α-quartz silicon(IV) oxide, C_{Si}, charge +1, spin 1/2, about C1 symmetry, nucleus: O with 1 Si at 1.66 Å, with the most spin
functional: HSE06
principal ¹⁷O hyperfine value (smallest in size): 95.3 MHz
principal ¹⁷O hyperfine value (middle in size): 96.8 MHz
principal ¹⁷O hyperfine value (largest in size): -309 MHz
core-polarization part of the isotropic ¹⁷O hyperfine coupling: 113 MHz

reaction NiCl* + H* → Ni* + HCl* on Ni-terminated δ-Ni2Si(100) (axes b < a < c)
functional: RPBE//rev-vdW-DF2
remark: the saddle is mainly another motion than the bond's breaking
activation barrier from the separately adsorbed reactants: 1.10 eV

gaseous Rh(Me-amd)(CO)2⁺, doublet, cation of: dicarbonyl(N,N'-dimethylacetamidinato)rhodium
functional: ωB97X-D3(BJ)
Rh-N distance (center to ligand): 2.042 Å
Rh-C distance (center to ligand): 1.913 Å
C-Rh-C angle: 90 degrees
smallest C-Rh-N angle: 103 degrees
largest C-Rh-N angle: 167 degrees
N-Rh-N angle: 64 degrees

amorphous In-Zn oxide (In:Zn = 1:3), O atom (bonded to 1 In and 3 Zn; 3.63 Å from the defect) at an O vacancy (charge +2; the missing O was bonded to 1 In and 4 Zn; nearest metals Zn at 2.0 Å, Zn at 2.0 Å, In at 2.3 Å, Zn at 2.8 Å and Zn at 2.9 Å)
functional: LAK on r2SCAN geometries
remark: such values missed their lab check; a learned potential made the glass
quadrupole coupling C_Q of ¹⁷O: 2.77 MHz